MgZnO₂ (Pmc21) with Ce replacing 12.5% of the Mg atoms, i.e. 2.6×10²¹ Ce atoms per cm³, ordered alloy phase, periodic dopants in the neutral charge state, undoped r2SCAN lattice vectors, spin-orbit effects omitted by DFT-r2SCAN (remark: not checked against measurements) -> mean energy of the minority-spin Ce f level in the conduction band (above the valence band edge) 5.92 eV, bottom of the minority-spin Ce f level in the conduction band (above the valence band edge) 5.00 eV, top of the minority-spin Ce f level in the conduction band (above the valence band edge) 8.44 eV, filling of the minority-spin Ce f level in the conduction band 0.0 %, share on Ce of the minority-spin Ce f level in the conduction band 76 %